Task: estimate the r2SCAN on HSE06 geometries result for the C_O–Ge_Ga complex in beta-Ga2O3 (charge 0, spin 1/2, on the Ga site with 4 O at a mean 1.84 Å and the O site with 3 Ga at a mean 1.87 Å, about C1 symmetry, nucleus: Ga with 3 O at 1.85 to 1.90 Å and 1 C at 1.89 Å, 1.89 Å from the atom with the most spin).
Answer: quadrupole coupling eQVzz/h of ⁶⁹Ga -37.4 MHz and net spin on the atom (in its Voronoi cell) 0.006 electrons

Task: estimate the r2SCAN on HSE06 geometries result for the F_N–Mn_Ga complex in wurtzite GaN [P6_3mc, #186] (charge -1, spin 5/2, about C1 symmetry, nucleus: Ga with 4 N at 1.92 to 1.95 Å, 3.24 Å from the atom with the most spin).
Answer: quadrupole coupling eQVzz/h of ⁶⁹Ga -8.87 MHz and net spin on the atom (in its Voronoi cell) 0.009 electrons